First-principles data

Calculations on BiSbSn2O7 in Imma with PBE (remark: doubtful: the cell and its end members may not have kept one structure) yield an energy of mixing from Bi2Sn2O7 and Sb2Sn2O7 in the Fd-3m structure of -1.332 meV/atom.